Task: estimate the AM05 result for ordered Sr<sub>0.75</sub>Ca<sub>0.25</sub>Se<sub>2</sub> in No. 3.
Answer: mixing energy relative to SrSe<sub>2</sub> and CaSe<sub>2</sub> in the C2/c structure 3.310 meV/atom

Q: What does BLYP+D3(BJ) give for CaO2 in C2/c?
A: The cell volume per atom is 12.9 Å^3/atom.